Calculated properties

Task: estimate the PBEsol result for the band of the antisymmetric Hf-O stretch of O bonded to C and Hf (one mode per cell) at the reacting site after the step O-Hf(OMe)3* → O-HfH(OMe)2* + H2C=O (earlier: Hf(OMe)4 monomer binds at O-H and loses OMe as MeOH) on α-cristobalite SiO2(101) slab bearing 4.9 single silanols (≡Si-OH) per square nanometer of surface (1.6 nm² cell) (remark: such values missed their lab check in r2SCAN+rVV10; another conformer than in r2SCAN+rVV10; the product may have lower forms; less sure, as it couples to atoms that were held).
Answer: harmonic vibrational frequency 454 cm^-1

Q: What does RPBE give for N on Se's site next to a vacancy of Se in 2H-WSe2 (P63/mmc) (2H polytype, at the measured lattice, charge 0, C1 but nearly C3v symmetry, local vibrational mode: the 3rd highest of 3)?
A: The harmonic frequency is 458 cm^-1.

Q: What does HSE06 at r2SCAN's lattice give for a defect pair of a H interstitial and a H interstitial (H_i–H_i) in ferroelectric orthorhombic HfO2 (charge -2, C1 symmetry, local vibrational mode: the highest of 6)?
A: The harmonic vibrational frequency (96-site supercell, single k-point) is 1694 cm^-1.

Q: What does HSE06 at r2SCAN's lattice give for a defect pair of an O interstitial and a substitutional Sc impurity at the Si site (O_i–Sc_Si) in 4H-SiC (4H polytype, charge +1, C1 but nearly Cs symmetry, local vibrational mode: the 2nd highest of 2, mostly of atoms other than the defect's O) (remark: the ground state's spin is unsure; may lie within the host's longitudinal optical band)?
A: The harmonic frequency is 976 cm^-1.

Q: What does PBEsol give for the band of the antisymmetric Ru-O stretch of O bonded to C and three Ru (one mode per cell) at the reacting site after the step MeOH → OMe* + H* (MeOH dissociates at a bond to H) on Ru(0001) covered by a quarter monolayer of hcp-hollow O in a (2×2) structure (1.0 nm² cell) (remark: such values missed their lab check in r2SCAN+rVV10; the product may have lower forms)?
A: The harmonic vibrational frequency is 362 cm^-1.

Q: What does RPBE at r2SCAN's lattice give for Sn on Ga's site next to interstitial F in wurtzite GaN (P63mc) (charge 0, Cs symmetry, local vibrational mode: the highest of 6, mostly of atoms other than the defect's F)?
A: The harmonic frequency is 801 cm^-1.

Task: estimate the PBEsol result for the band of the bend of CH bonded to two C and Pt (mixed with the bend of CH bonded to two C, Ir and Pt; the 2nd highest in wavenumber of 6 such; one mode per cell) at the reacting site after the step Pt(MeCp)Me3 → C9H15Pt* + H* (Pt(MeCp)Me3 dissociates at a C-H bond of the ring's methyl) on Ir(111)-(2×2)-O (fcc hollow, 1/4 ML) (1.0 nm² cell) (remark: such values missed their lab check in r2SCAN+rVV10; the product may have lower forms).
Answer: harmonic vibrational frequency 1200 cm^-1

Q: What does PBEsol give for the band of the antisymmetric C-H stretch of CH3 bonded to N (the higher in wavenumber of 2 such; 5 modes per cell) at the reacting site after the step O-H* + Hf(NMe2)4 → O-Hf(NMe2)3* + HNMe2 on OH/H-terminated AlN(10-10) (one OH on each surface Al, one H on each surface N) (0.9 nm² cell) (remark: the product may have lower forms)?
A: The intensity-weighted band centre (harmonic) is 2984 cm^-1.

Task: estimate the PBEsol result for the band of the symmetric N-C stretch of CH2 bonded to C and N (mixed with the antisymmetric Hf-N stretch of N bonded to two C and Hf; skeletal bend at N bonded to two C and Hf; the lower in wavenumber of 2 such; one mode per cell) at the reacting site after the step Si-H* + Hf(NEt2)4 → Si-Hf(NEt2)3* + HNEt2 on Si(100)-(2×1), with one H on each dimer atom (1.2 nm² cell) (remark: the product may have lower forms).
Answer: harmonic vibrational frequency 550 cm^-1

Q: What does PBEsol give for the band of the torsion of CH3 bonded to Si (mixed with the skeletal bend at OH bonded to two Al; 3 modes per cell) at the reacting site before the step O-SiMe3* + ZnEt2 → O-ZnEt* + SiMe3Et (earlier: SiMe3(NMe2) binds at O-H and loses NMe2 as HNMe2) on hydroxylated α-Al2O3(0001), with 15.3 bridging OH per nm² (1.4 nm² cell) (remark: such values missed their lab check in r2SCAN+rVV10; less sure, as it couples to atoms that were held)?
A: The intensity-weighted band centre (harmonic) is 318 cm^-1.

Task: estimate the PBEsol at r2SCAN's lattice result for a defect pair of a H interstitial and a substitutional Cl impurity at the S site (H_i–Cl_S) in zinc-blende ZnS (F-43m) (charge 0, C2v symmetry, local vibrational mode: the 2nd highest of 4, a bend or wag of H across its bonds to Zn and Zn).
Answer: harmonic vibrational frequency (64-site supercell, single k-point) 823 cm^-1

Task: estimate the rev-vdW-DF2 result for the band of the O-H stretch of weakly hydrogen-bonded OH bonded to Ga and In (one mode per cell) at the reacting site after the step O-H* + Si2Cl6 → O-Si(SiCl3)Cl2* + HCl (SiCl3 = trichlorosilyl) on amorphous InGaZnO4 with a surface OH density of 6.9 nm⁻² (1.2 nm² cell) (remark: such values missed their lab check in r2SCAN+rVV10; one small patch, and a learned potential made the glass; the product may have lower forms).
Answer: harmonic vibrational frequency 3583 cm^-1

Q: What does PBEsol give for the band of the W-C stretch of CH bonded to two C and W (mixed with the skeletal bend at CH bonded to two C and two W; skeletal bend at CH bonded to two C and W; the lower in wavenumber of 2 such; one mode per cell) at the reacting site after the step aniline → NHPh* + H* (aniline dissociates at a bond to H) on W(110) with no preadsorbed species (1.1 nm² cell) (remark: such values missed their lab check in r2SCAN+rVV10; the product may have lower forms)?
A: The harmonic vibrational frequency is 479 cm^-1.

Q: What does PBEsol give for the band of the symmetric N-H stretch of hydrogen-bonded NH2 bonded to Si (one mode per cell) at the reacting site after the step N-H* + HfCl4 → N-HfCl3* + HCl on β-Si3N4(10-10) with NH2 and NH coverages of 4.5 and 4.5 nm⁻² (1.3 nm² cell) (remark: such values missed their lab check in r2SCAN+rVV10; the product may have lower forms)?
A: The harmonic vibrational frequency is 3326 cm^-1.

Task: estimate the r2SCAN+rVV10 result for the band of the Hf-Cl stretch of Cl bonded to Hf (the lower in wavenumber of 2 such; one mode per cell) at the reacting site after the step HfCl4 → HfCl3* + Cl* on InAs(110), clean surface (1.6 nm² cell) (remark: noisy force constants; the product may have lower forms).
Answer: harmonic vibrational frequency 355 cm^-1

Task: estimate the r2SCAN result for a defect pair of a substitutional Te impurity at the P site and a substitutional Si impurity at the Ga site (Te_P–Si_Ga) in GaP (charge 0, C3v symmetry, local vibrational mode: the 2nd highest of 3, mostly of atoms other than the defect's Si, 2-fold degenerate, in a phonon gap) (remark: its lab check passed, but had no case like this).
Answer: harmonic frequency 320 cm^-1, harmonic vibrational frequency (64-site supercell, single k-point) 322 cm^-1 and harmonic frequency with the defect's ²⁸Si replaced by ³⁰Si 320 cm^-1

Q: What does rev-vdW-DF2 give for the band of the rock of CH3 bonded to Al and Rh (the lower in wavenumber of 2 such; one mode per cell) at the reacting site before the step Cl* + AlMe2* → AlMe2Cl (earlier: AlMe2Cl monomer dissociates at its bond to Cl) on bare Rh(111) (1.0 nm² cell) (remark: such values missed their lab check in r2SCAN+rVV10)?
A: The harmonic vibrational frequency is 599 cm^-1.

Q: What does PBEsol at r2SCAN's lattice give for a defect pair of a substitutional Ge impurity at the Y site and a substitutional Al impurity at the Y site (Ge_Y–Al_Y) in cubic Y2O3 (Ia-3) (charge -1, C1 symmetry, local vibrational mode: the highest of 3 found about its light atoms, mainly a stretch of O-Al) (remark: its lab check passed, but had no case like this)?
A: The harmonic frequency is 644 cm^-1.

Q: What does PBEsol give for the band of the C-H stretch of CH3 bonded to In and Mo (the lower in wavenumber of 2 such; one mode per cell) at the reacting site after the step InMe3 → InMe2* + Me* on Mo(110) with no preadsorbed species (1.1 nm² cell) (remark: such values missed their lab check in r2SCAN+rVV10; the product may have lower forms)?
A: The harmonic vibrational frequency is 2326 cm^-1.

Task: estimate the PBEsol at r2SCAN's lattice result for a defect pair of a substitutional N impurity at the O site and a substitutional Al impurity at the La site (N_O–Al_La) in A-La2O3 (charge -1, at a 4-fold site of O, C1 but nearly Cs symmetry, local vibrational mode: the highest of 4, shared by the defect's Al and N) (remark: its lab check passed, but had no case like this).
Answer: harmonic frequency 678 cm^-1

Task: estimate the PBEsol at r2SCAN's lattice result for a defect pair of an As-site vacancy and a substitutional N impurity at the As site (V_As–N_As) in GaAs (charge +3, Cs symmetry, local vibrational mode: the 3rd highest of 3).
Answer: harmonic vibrational frequency (64-site supercell, single k-point) 388 cm^-1

Task: estimate the HSE06 at r2SCAN's lattice result for a defect pair of a substitutional P impurity at the Te site and a substitutional Cl impurity at the Te site (P_Te–Cl_Te) in CdTe (charge 0, Cs symmetry, local vibrational mode: the 2nd highest of 4).
Answer: harmonic vibrational frequency (64-site supercell, single k-point) 310 cm^-1

Q: What does RPBE at r2SCAN's lattice give for Be on Zr's site in monoclinic ZrO2 (P21/c) (charge -2, C1 symmetry, local vibrational mode: the 2nd highest of 2) (remark: its lab check passed, but had no case like this; may lie within the host's longitudinal optical band)?
A: The harmonic frequency is 852 cm^-1.

Task: estimate the HSE06 at r2SCAN's lattice result for a defect pair of a substitutional Sr impurity at the Hf site and a substitutional Si impurity at the Hf site (Sr_Hf–Si_Hf) in HfZrO4 (Pc) (polar orthorhombic phase, Hf and Zr in alternate (001) planes, charge -2, C1 symmetry, local vibrational mode: the 3rd highest of 3, mainly a stretch of O-Si) (remark: its lab check passed, but had no case like this; may lie within the host's longitudinal optical band).
Answer: harmonic frequency 831 cm^-1